Simulation summary

ωB97M(2)//PBE0-D3(BJ) run on gas-phase reaction As(NMe2)3 + H2O → As(NMe2)2(OH) + HNMe2 (remark: not checked against measurements) finished: enthalpy change of the reaction at 298 K = -17.0 kJ mol⁻¹
PBE0-D3(BJ)//ωB97X-D3(BJ) run on dissociative electron attachment to gas-phase ReCl yielding Cl⁻ and Re (remark: not checked against measurements; includes a large, rough spin-orbit shift; a ground state's spin is unsure) finished: thermochemical threshold at 0 K = -0.03 eV
r²SCAN + T-matrix and Boltzmann transport run on monoclinic Ga₂O₃, substitutional Na impurity at the Ga site, octahedral Ga site, charge -2, no free-carrier scattering, averaged over directions (remark: this method missed its lab check on dopants that give free carriers; the defect's scattering is probably a little low) finished: κ_lat(300 K) at a defect concentration of 1×10¹⁷ cm⁻³ = 18.7 W m-1 K-1, 300 K lattice thermal conductivity at a defect density of 1E18 cm-3 = 18.7 W m-1 K-1, lattice thermal conductivity at room temperature for a defect concentration of 1 × 10¹⁹ cm⁻³ = 18.5 W m-1 K-1, κL at room temperature with 1 × 10²⁰ defects/cm³ = 16.5 W m-1 K-1, kL (300 K, defect conc. 1e21 cm⁻³) = 10.1 W m-1 K-1
transition-state theory on r²SCAN+rVV10 run on amorphous HfO2 with 6.7 OH per nm², reaction O-H* + HfCp2Me2 → O-Hf(C5H5)2Me* + CH4 (HfCp2Me2 = bis(cyclopentadienyl)dimethylhafnium) at a full inhibitor layer of bis(dimethylamino)dimethylsilane (bound by SiMe2(NMe2)2 + H* → SiC4H12N* + C2H7N; 1.7 per nm²), less one molecule per cell,, 1.19 nm² cell, gas at 10 Pa (remark: not checked against measurements; one patch of a glass that a learned potential made; with estimated vibrations) finished: log10(net TOF / s⁻¹) at 150 °C, without competing reactions = -2.2, log10(net TOF / s⁻¹) at 250 °C, without competing reactions = -2.3, log10(net TOF / s⁻¹) at 350 °C, without competing reactions = -2.4
r²SCAN+rVV10//rev-vdW-DF2 run on SiI₄ on the Mo/Si-terminated (110) surface of tetragonal MoSi₂ (remark: the same calculation in rev-vdW-DF2 missed its lab check on binding energies) finished: adsorption Gibbs free energy ΔG_ads(T, p) at T = 200 °C and p = 10 Pa, harmonic approximation = -1.74 eV, adsorption Gibbs free energy ΔG_ads(T, p) at T = 300 °C and p = 10 Pa, harmonic approximation = -1.48 eV, adsorption Gibbs free energy ΔG_ads(T, p) at T = 400 °C and p = 10 Pa, harmonic approximation = -1.22 eV
r2SCAN meta-GGA run on O interstitial in an amorphous In-Ga mixed oxide (In:Ga = 3:1 by moles of metal), charge 0, as a peroxide ion, with O bonded to Ga at 1.90 Å, In at 2.24 Å, In at 2.45 Å, and O bonded to In at 2.18 Å, In at 2.28 Å (remark: a learned potential made the glass) finished: oxygen–oxygen bond length = 1.463 angstrom, highest local vibrational mode frequency of the defect (harmonic, frozen host) = 923 cm⁻¹, Bader charge averaged over those O atoms = -0.71 e
r²SCAN+rVV10 run on short-circuited TiN(111)/Al₀.₆₇Sc₀.₃₃N(0001)/TiN(111) capacitor with a wurtzite film and Ti-terminated electrodes, 8 cation planes thick, ordered alloy with zigzag chains of the rarer cation, rock-salt TiN strained to fit the film, abrupt single-domain model, with 2/3 N added for each outermost cation at its top interface, polarized toward the top interface, at the interface that the polarization points away from (remark: not checked against measurements; the electrode is strained by up to 5.6%) finished: density of atomic contacts across the interface between film-side N and electrode-side Ti = 25.3 per nm², minimum d(N–Ti) across the interface (film N, electrode Ti) = 2.22 angstrom, average N(film)–Ti(electrode) contact distance = 2.30 angstrom, density of atomic contacts across the interface between film-side Al and electrode-side Ti = 14.5 per nm², minimum d(Al–Ti) across the interface (film Al, electrode Ti) = 2.63 angstrom, average Al(film)–Ti(electrode) contact distance = 2.87 angstrom
r²SCAN + T-matrix and Boltzmann transport run on AlN, substitutional Ni impurity at the Al site, neutral, 3 unpaired electrons, 1e20 defects/cm³ (remark: this method missed its lab check; leaves out scattering by the defect's spin or reorientation) finished: 300 K lattice thermal conductivity k⊥c = 187 W m-1 K-1, lattice thermal conductivity along the c axis at room temperature = 181 W m-1 K-1